Simulation summary

Ir₃In [Pm3̄m, cubic], at the lattice parameters of Pt₃In by r²SCAN => density of states within about 0.2 eV of the Fermi level 1.038 states/eV per atom